Calculated properties

RhCu7 in Fm-3m, No. 225 by GGA-PBEsol → lowest Γ-point phonon frequency excluding acoustic modes (imaginary reported as negative) 109.3 cm⁻¹
Lu3TaO7 in C2221, on the lattice of La3TaO7 by r²SCAN → lowest Γ-point phonon frequency excluding acoustic modes (imaginary reported as negative) -84.61 cm⁻¹